α-cristobalite SiO₂(101) surface with 4.9 single silanols/nm², etch step (*CH2)SiF3 + H2O(g) → *CH3 + SiF3(OH)(g) (H2O breaking the last Si-C back bond), 1.63 nm² supercell
functional: r²SCAN+rVV10
length of the new C-H bond in the product: 1.09 Å